Computed values

α-cristobalite SiO₂(101) with a surface NH₂ density of 4.9 nm⁻², (dimethylamino)trimethylsilane adsorbed, 1.63 nm² surface unit cell by transition-state theory on rev-vdW-DF2//r2SCAN+rVV10 (remark: not checked against measurements; the slab has a lower form; the surface is metastable, as it has a lower form) -> Arrhenius activation energy E_a,des for desorption of the intact molecule, T = 250 °C 0.49 eV, log10 of the molecular desorption rate constant in s⁻¹ at 150 °C 11.2, log10 of the molecular desorption rate constant in s⁻¹ at 250 °C 12.3, log10 of the molecular desorption rate constant in s⁻¹ at 350 °C 13.1